Simulation summary

## AgRbSe4 (P212121, No. 19), interstitial H atom
HSE results
remark: further charges may be stable
trap level Et − Ev (+/-): 0.84 eV
trap depth Ec − Et (+/-): 1.11 eV

## h-BN, complex formed by antisite B on the N sublattice and a vacancy on the N sublattice
r²SCAN results
trap level Et − Ev (+/0): 1.55 eV

## HgCdS2 (Pmn21), Hg on Cd's site
DD-RSH-CAM results
trap level Et − Ev (2+/0): 0.21 eV
trap depth Ec − Et (2+/0): 1.39 eV

## Hg2SrO2Cl2 (P21/c, No. 14), substitutional Li impurity at the Hg site, Wyck. 4e, frac. coords [0.4, 0.67, 0.37]
DD-RSH-CAM results
trap level Et − Ev (0/-): 2.25 eV
trap depth Ec − Et (0/-): 2.02 eV

## Mg2SiO4 (Cmc21), O vacancy, site 4a at 0 0.29 0.64
r2SCAN with HSE06 band edges results
remark: further charges may be stable
trap level Et − Ev (2+/+): 3.79 eV
trap depth Ec − Et (2+/+): 2.96 eV
trap level Et − Ev (+/0): 4.06 eV
trap depth Ec − Et (+/0): 2.68 eV

## Ga2Te3 (Cc, No. 9), substitutional Sb impurity at the Te site, Wyckoff position 4a (0.17, 0.08, 0.39)
HSE results
trap level Et − Ev (0/-): 0.03 eV
trap depth Ec − Et (0/-): 1.32 eV

## BaSi7N10 (Pc), N on Si's site, site 2a at 0.42 0.03 0.34
DD-RSH-CAM results
remark: further charges may be stable
trap level Et − Ev (+/0): 1.97 eV
trap depth Ec − Et (+/0): 4.34 eV
trap level Et − Ev (0/-): 2.08 eV
trap depth Ec − Et (0/-): 4.22 eV
trap level Et − Ev (-/2-): 3.86 eV
trap depth Ec − Et (-/2-): 2.45 eV

## ordered Cd0.2Zn0.8Te0.8Se0.2 (Imm2, No. 44), vacancy on the Te sublattice, 4d site at (0, 0.1, 0.28)
HSE results
trap level Et − Ev (2+/0): 0.88 eV
trap depth Ec − Et (2+/0): 1.15 eV
trap level Et − Ev (0/2-): 1.75 eV
trap depth Ec − Et (0/2-): 0.28 eV

## YSc3O6 (Ia-3), Mg on Sc's site
HSE results
trap level Et − Ev (+/-): 1.06 eV
trap depth Ec − Et (+/-): 4.37 eV

## Ti6Li2O13 (C2/m, No. 12), antisite Li on the Ti sublattice, 4i site at (0.23, 0, 0.77)
HSE results
trap level Et − Ev (3+/2+): 1.00 eV
trap depth Ec − Et (3+/2+): 3.62 eV

## MgPSeS2 (C2/m), P vacancy
HSE results
trap level Et − Ev (+/-): 1.95 eV
trap depth Ec − Et (+/-): 1.50 eV

## ordered Hf0.5Zr0.5O2 (Pc, No. 7), complex formed by a substitutional Al impurity at the Hf site and a substitutional W impurity at the Hf site, long-range-ordered alloy
r²SCAN results
remark: some electrons of Al_Hf–W_Hf(-4) may be the host's own; Al_Hf–W_Hf(-4) may not be converged; some electrons of Al_Hf–W_Hf(-5) may be the host's own; Al_Hf–W_Hf(-5) may not be converged
trap level Et − Ev (4-/5-): 4.51 eV

## zinc-blende SiC, substitutional Er impurity at the C site
DD-RSH-CAM results
remark: further charges may be stable; 4f levels left out
trap level Et − Ev (3+/2+): 1.21 eV
trap depth Ec − Et (3+/2+): 1.24 eV
trap level Et − Ev (2+/+): 1.78 eV
trap depth Ec − Et (2+/+): 0.67 eV
trap level Et − Ev (+/0): 1.98 eV
trap depth Ec − Et (+/0): 0.48 eV
measured: SiC (4H, P63mc): defect level above the valence band 0.75 eV (for Er, donor, DLTS); SiC (6H, P63mc): defect level above the valence band 0.78 eV (for Er, donor, DLTS)

## Dy3AgGeS7 (P63), Ag vacancy
r2SCAN with HSE06 band edges results
remark: 4f levels left out
trap level Et − Ev (0/-): 0.85 eV
trap depth Ec − Et (0/-): 2.07 eV

## NaPO3 (P-1, No. 2), substitutional F impurity at the O site, 2i site at (0.13, 0.73, 0.51)
HSE results
trap level Et − Ev (+/-): 4.51 eV
trap depth Ec − Et (+/-): 2.70 eV

## ceria (CeO2) (Fm-3m), interstitial Cr
r2SCAN with HSE06 band edges results
remark: further charges may be stable
trap level Et − Ev (3+/2+): 2.37 eV
trap depth Ec − Et (3+/2+): 1.14 eV

## ordered Hf0.75Zr0.25O2 (P-1, No. 2), substitutional Al impurity at the Zr site
r2SCAN with HSE06 band edges results
trap level Et − Ev (0/-): 1.18 eV
trap depth Ec − Et (0/-): 4.33 eV

## hexagonal La2O3 (P-3m1), La vacancy
r2SCAN with HSE06 band edges results
remark: further charges may be stable
trap level Et − Ev (3+/2+): 0.45 eV
trap level Et − Ev (2+/+): 0.84 eV
trap depth Ec − Et (2+/+): 4.45 eV
trap level Et − Ev (+/-): 1.11 eV
trap depth Ec − Et (+/-): 4.18 eV
trap level Et − Ev (-/3-): 1.36 eV

## beta-Si3N4 (P63/m), Ge on Si's site
r²SCAN results
trap level Et − Ev (0/2-): 4.03 eV

## double perovskite NbDyBa2O6, vacancy on the O sublattice
DD-RSH-CAM results
remark: further charges may be stable; The perfect crystal gains by a distortion that a defect or a carrier set off in another calculation, so it is probably unstable at 0 K, and these numbers are for the undistorted form; 4f levels left out
trap level Et − Ev (2+/+): 4.18 eV
trap depth Ec − Et (2+/+): 1.45 eV
trap level Et − Ev (+/0): 4.90 eV
trap depth Ec − Et (+/0): 0.74 eV

## Sr4Ta2O9 (P63/m), interstitial H
DD-RSH-CAM results
trap level Et − Ev (+/-): 5.17 eV
trap depth Ec − Et (+/-): 2.45 eV

## rocksaline MoMgN2, substitutional Li impurity at the Mg site
DD-RSH-CAM results
trap level Et − Ev (0/-): 0.03 eV
trap depth Ec − Et (0/-): 1.24 eV

## Cu2MgSnTe4 (I-4), Mg on Cu's site, site 2c at 0 0.5 0.25
HSE results
trap level Et − Ev (+/0): 0.69 eV
trap depth Ec − Et (+/0): 0.02 eV

## Ag2O3 (Fdd2), Tm on Ag's site
r2SCAN with HSE06 band edges results
remark: 4f levels left out
trap level Et − Ev (2+/+): 0.74 eV
trap depth Ec − Et (2+/+): 1.01 eV
trap level Et − Ev (+/0): 0.96 eV
trap depth Ec − Et (+/0): 0.79 eV